Al<sub>4</sub>CuPt in Cmme by GGA-PBE => density of states within about 0.4 eV of the Fermi level 0.391 states/eV per atom
Zr<sub>2</sub>CSn MAX phase, Ga at the Sn position (Ga<sub>Sn</sub>), x_Ga = 25% by LAK => density of states within about 0.4 eV of the Fermi level 0.323 states/eV per atom
V<sub>2</sub>Mo<sub>2</sub>SeTe<sub>7</sub> in P3m1 by r²SCAN+rVV10 => density of states within about 0.4 eV of the Fermi level 0.266 states/eV per atom, spin polarisation near the Fermi level 23.38 %, largest spin moment on one atom 1.174 μB
Ti<sub>4</sub>S<sub>2</sub>Se<sub>3</sub>Te<sub>3</sub> in P3m1, Sb at the Te position (Sb<sub>Te</sub>) (site 3 of 3), 1/9 substitution by LDA => density of states within about 0.4 eV of the Fermi level 0.711 states/eV per atom
GaZnAu in P31m by r²SCAN => density of states within about 0.4 eV of the Fermi level 0.268 states/eV per atom
geversite (platinum diantimonide), Ga at the Pt position (Ga<sub>Pt</sub>), 1/8 substitution by GGA-PBE => density of states within about 0.4 eV of the Fermi level 0.327 states/eV per atom
CuCa<sub>2</sub>Ge in Amm2 by PBE+D3(BJ) => density of states within about 0.4 eV of the Fermi level 0.563 states/eV per atom
La<sub>4</sub>Sb<sub>3</sub> in I-43d, Bi at the Sb position (Bi<sub>Sb</sub>), 1/12 substitution by GGA-PBEsol => density of states within about 0.4 eV of the Fermi level 0.913 states/eV per atom
W<sub>2</sub>Mo<sub>2</sub>TaY in Imm2 by LDA => density of states within about 0.4 eV of the Fermi level 0.551 states/eV per atom
1T-titanium diselenide in P-3m1, As at the Se position (As<sub>Se</sub>), x_As = 12.5% by PBE+D3(BJ) => density of states within about 0.4 eV of the Fermi level 0.353 states/eV per atom
Si<sub>2</sub>CGe in P-4m2, neutral antisite Si on the C sublattice (Si<sub>C</sub>), supercell of 32 atoms by r²SCAN+D3(BJ)-ATM+SOC => density of states within about 0.4 eV of the Fermi level 0.134 states/eV per atom
FeLiP in P4/nmm, neutral Li vacancy (V<sub>Li</sub>), supercell of 24 atoms by LDA => density of states within about 0.4 eV of the Fermi level 0.660 states/eV per atom
MnNa<sub>4</sub>N<sub>2</sub>S in P4/mmm, neutral Na vacancy (V<sub>Na</sub>) (10-fold site), supercell of 32 atoms by LDA => density of states within about 0.4 eV of the Fermi level 0.457 states/eV per atom, largest spin moment on one atom 0.001 μB
CuCoNb in Imma by LDA => density of states within about 0.4 eV of the Fermi level 1.276 states/eV per atom, largest spin moment on one atom 0.000 μB
Nb3In in Pm-3n by GGA-PBEsol => density of states within about 0.4 eV of the Fermi level 1.321 states/eV per atom
SnGe<sub>2</sub> in P3m1, P at the Ge position (P<sub>Ge</sub>) (next to 3 Ge and 1 Sn), 1/16 substitution by PBE+D3(BJ) => density of states within about 0.4 eV of the Fermi level 0.144 states/eV per atom